formula  space group  case  theory  remark  result
Hf5Cu3  #123  neutral vacancy on the Cu sublattice (V_Cu) (13-fold site), Hf-rich environment, 32 atoms per supercell  r²SCAN  -  defect formation energy 1.06 eV
tetragonal tungsten trioxide  #130  W-site Au (Au_W), sublattice concentration 1/8  HSE  -  cell spin magnetic moment 1 Bohr magnetons; maximum local spin moment 0.779 Bohr magnetons
CaPtZn3  -  (110)-oriented film, film thickness ca. 10 Å, Miller indices {112} in the underlying tetragonal lattice, Ba substitution at the outermost Ca positions  GGA-PBEsol  -  nearest-neighbor distance averaged over all atoms 2.582 Å; geometric thickness (center to center of the outermost atoms) 9.005 Å; distance from a substituted site to the nearest host atom in the film 3.101 Å
BaInP  P4/nmm  neutral In vacancy, 24-atom cell  HSE  doubtful: the average over energy may be far from the value at the Fermi level itself, and can even change the other way  DOS within ~0.4 eV of EF 0.355 states/eV per atom
CdSnAt4  #11  -  r²SCAN  -  hole eff. mass (directional harmonic avg.) 0.683 m_0
Ca4Ir4RuAu3  #10  -  GGA-PBEsol  -  E_form -0.39 eV per atom
alpha-tantalum hemicarbide  -  Ta-site Rh (Rh_Ta), sublattice concentration 1/18  r²SCAN  -  substitutional energy 1.94 eV
Sc4SbTe3S  Cm  -  DFT-LDA  -  DOS within ~0.4 eV of EF 0.345 states/eV per atom
Mo3MnAl2C2  #156  -  r²SCAN  -  E_form -0.21 eV per atom
Hg3SeTe2  #156  Te-site I (I_Te) (site 3 of 4), sublattice concentration 1/16  r²SCAN+D3(BJ)-ATM  -  substitutional energy -0.29 eV
Ti4CuGaN2  P-6m2  -  GGA-PBEsol  -  elastic stiffness constant C33 285.9 GPa; elastic stiffness constant C44 36.00 GPa; Poisson's ratio (Voigt–Reuss–Hill average) 0.326; polycrystalline longitudinal sound velocity 6.627 km/s; isotropic aggregate VS 3.366 km/s; θD from the mean sound velocity 485.1 K
BaNCOI  Pnma  (001) surface, 5.9 Å film  r²SCAN  -  calculated direct band gap 4.847 eV
Zr2In  #194  neutral H at an interstitial site (H_i), Zr-rich environment, 36 atoms per supercell  AM05  doubtful: it includes the strain energy of another functional's geometry  defect formation energy -0.53 eV
Sc5PS4  #71  (0 0 1) slab, thickness t = 9.1 Å  HISS  -  workfunction 2.97 eV
Sc5GeS5  #12  S-site N (N_S) (site 2 of 3), sublattice concentration 1/20  BEEF-vdW  -  DOS within ~0.4 eV of EF 0.212 states/eV per atom
BaSrAg4Sn2S4Se4  #3  -  PET-OMAD-S (machine-learned potential)  -  average volume per atom 25.0 Å³ per atom